{"formula": "InTaO4", "sg": "Cmmm", "case": "+4.5% biaxial strain in the (001) plane", "xc": "SCAN+rVV10", "energy difference ΔE with respect to the unstrained lattice [meV/atom]": 48.27, "mean in-plane stress (negative in compression) [GPa]": 13.89}
{"formula": "ordered ReSTe0.75Se0.25", "sg": "No. 160", "case": "-0.5% biaxial strain in the (0001) plane", "xc": "PET-OMat-S (machine-learned potential)", "energy difference ΔE with respect to the unstrained lattice [meV/atom]": 0.544, "mean in-plane stress (negative in compression) [GPa]": -0.853}
{"formula": "K4H2ClBr", "sg": "P2/m", "case": "+1.5% biaxial strain in the (001) plane", "xc": "DFT (PBEsol)", "energy difference ΔE with respect to the unstrained lattice [meV/atom]": 0.982, "mean in-plane stress (negative in compression) [GPa]": 0.371}
{"formula": "Sr2TaNO3", "sg": "Cmcm", "case": "-3.6% biaxial strain in the (010) plane", "xc": "MACE-MPA-0 (machine-learned potential)", "energy difference ΔE with respect to the unstrained lattice [meV/atom]": 29.43, "mean in-plane stress (negative in compression) [GPa]": -9.152}
{"formula": "Nb", "sg": "No. 229", "case": "-2% biaxial strain in the (001) plane", "xc": "GFN1-xTB (tight binding)", "energy difference ΔE with respect to the unstrained lattice [meV/atom]": 6.020, "mean in-plane stress (negative in compression) [GPa]": -2.640}
{"formula": "Ag2S4SnZn", "sg": "No. 121", "case": "-0.5% biaxial strain in the (110) plane", "xc": "DFT-LDA", "energy difference ΔE with respect to the unstrained lattice [meV/atom]": 0.423, "mean in-plane stress (negative in compression) [GPa]": -0.546}
{"formula": "B8 BaO", "case": "-3% biaxial strain in the (11-20) plane", "xc": "rigid-ion Morse (force field)", "energy difference ΔE with respect to the unstrained lattice [meV/atom]": 11.18, "mean in-plane stress (negative in compression) [GPa]": -2.795}
{"formula": "F6PdTl2", "sg": "No. 225", "case": "-2.25% uniaxial strain along [110], other dimensions held", "xc": "DFT (PBEsol)", "energy difference ΔE with respect to the unstrained lattice [meV/atom]": 0.899, "applied uniaxial stress (σ > 0 for tension) [GPa]": -0.771}